r2SCAN meta-GGA predicts that a Vac_C^{0} center (site 2 of 3) in monoclinic C5FTi6 (space group C2/m, #12) (36-atom cell) has a mean outward shift of the defect site's first shell of neighbours of 0.090 Å and a largest shift of a host atom of 0.102 Å.
r2SCAN meta-GGA gives a Vac_Mg^{0} center in trigonal CaMg6Y2 (space group P-31m, #162) (54-atom cell) a mean outward shift of the defect site's first shell of neighbours of -0.003 Å and a largest shift of a host atom of 0.176 Å.
r2SCAN meta-GGA gives a Rh_Co^{0} center in tetragonal Al4CoRh2 (space group P4/mmm, #123) (28-atom cell) a mean outward shift of the defect site's first shell of neighbours of 0.024 Å and a largest shift of a host atom of 0.034 Å.
r2SCAN meta-GGA gives a Vac_Cr^{0} center in tetragonal CrFe2Ni9 (space group P4/mmm, #123) (48-atom cell) a mean outward shift of the defect site's first shell of neighbours of -0.045 Å and a largest shift of a host atom of 0.051 Å.
r2SCAN meta-GGA gives a Vac_S^{0} center (site 1 of 2) in orthorhombic In2S3 (space group Fddd, #70) (40-atom cell) a mean outward shift of the defect site's first shell of neighbours of 0.247 Å and a largest shift of a host atom of 0.354 Å.
r2SCAN meta-GGA gives a Vac_Mo^{0} center in tetragonal Mg2MoPd9 (space group P4/mmm, #123) (48-atom cell) a mean outward shift of the defect site's first shell of neighbours of 0.014 Å and a largest shift of a host atom of 0.053 Å.
r2SCAN meta-GGA gives a neutral Ba vacancy in NaBaAgSnS4 (space group I-4) (32-atom cell) a mean outward shift of the defect site's first shell of neighbours of 0.081 Å and a largest shift of a host atom of 1.332 Å.
r2SCAN+D3(BJ) predicts that a Se_Te^{0} center (next to 1 Hf and 2 Zr) in monoclinic HfSe3TeZr (space group Pm, #6) (24-atom cell) has a mean outward shift of the defect site's first shell of neighbours of -0.042 Å and a largest shift of a host atom of 0.071 Å.